Within PBEsol, a neutral H interstitial in HfZrO4 (space group I41/a) (24-atom cell, from the pure elements) is found to have a defect formation enthalpy ΔHf of 2.8 eV.
The (110) surface of TaCu (space group P4/nmm) (7.9 Å film) was studied in PET-MAD-S 1.6 (machine-learned potential), where its surface formation energy equals 2.4 J/m².
Within HSE06, a substitutional selenium impurity at the phosphorus site in Al3N2P (space group I-4m2, #119) (on 1 of 9 sublattice sites) is found to have a theoretical largest spacing between adjacent energy levels near the Fermi level of 0.707 eV and a theoretical occupied-unoccupied gap of 0.000 eV.
Within PBEsol, PdAuAgIn (space group I-4m2) is found to have an average volume per atom of 17 A^3/atom.
Within HSE06, PuO2 (space group Fm-3m) (remark: doubtful) is found to have a spin polarisation in the vicinity of the Fermi level of 100 %.
Within r2SCAN, the (10-10) surface plane of kotulskite (palladium monotelluride) (space group P63/mmc, #194) (10.8 Å thick) is found to have a surface formation energy of 0.5 J/m².
Within r²SCAN0, a substitutional antimony impurity at the bismuth site (next to 3 Cl and 3 Se) in Bi2SSeCl2 (space group P3m1, #156) (on 1 of 8 sublattice sites) is found to have a theoretical largest spacing between adjacent energy levels near the Fermi level of 2.836 eV and a theoretical occupied-unoccupied gap of 2.836 eV.
Within r2SCAN, RuMoV2CN (space group C2, #5) is found to have a mean separation ⟨d⟩ between vanadium and its 3 closest neighbors of 2.043 Å.